First-principles data

The etch step (*Si)2(*SiH)Si• + COF2(g) → (*Si)2(*SiH)SiF + COF(g) (the dangling bond taking F from COF2) on (100) silicon with a 2×1 dimer reconstruction and every dimer atom singly H-terminated (computational cell spanning 1.18 nm² in the surface plane) was studied in r²SCAN+rVV10 (remark: this method missed its lab check on barriers; semilocal DFT tends to lower or remove radicals' barriers), where its activation barrier (from the adsorbed state) equals 1.07 eV, its transition-state energy (relative to the separated reactants) equals 0.84 eV, its reverse barrier (from the adsorbed products) equals 1.60 eV and its overall barrier (largest rise from any state to a later one, desorption included) equals 1.07 eV.
Within HSE06-D3(BJ)//r²SCAN+rVV10 with a CCSD(T) cluster correction, the reaction O-Si(SiCl3)Cl2* + Me2NNH2 → O-Si(SiCl3)Cl(NHNMe2)* + HCl (co-reactant's ligand exchange; following O-H* + Si2Cl6 → O-Si(SiCl3)Cl2* + HCl; the grafted Si is bonded to one O of the surface; SiCl3 = trichlorosilyl) on α-cristobalite SiO2(101) with 4.9 single silanols per nm² (1.63 nm² cell) (remark: r2SCAN+rVV10 missed its lab check on barriers; a higher saddle may lie on the way; no saddle was found) is found to have an activation barrier (from the adsorbed state) of 0.81 eV.